Computed values

crystal & system & theory & remark & thermochemical threshold energy at 0 K [eV] \\
\hline
gas-phase dissociative electron attachment e⁻ + AuMe(CNMe) → Au(CNMe) + CH3⁻ & CNMe: methyl isocyanide & CCSD(T)//ωB97X-D3(BJ) & not checked against measurements & 3.42 \\
F⁻ + CH3CCH2⁺ ion-pair channel of gas-phase CH3CF=CH2 under electron impact & parent molecule: 2-fluoropropene & PBE0-D3(BJ)//ωB97X-D3(BJ) & not checked against measurements & 9.52 \\
ionizing collision of an electron with a free SnHCl2 molecule producing SnHCl + Cl⁺ + 2e & - & B2GP-PLYP-D3(BJ)//ωB97X-D3(BJ) & not checked against measurements & 15.26 \\
electron-impact ion-pair formation from gas-phase Zn(SH) giving Zn⁺ + SH⁻ & - & PBE0-D3(BJ)//ωB97X-D3(BJ) & not checked against measurements & 8.43 \\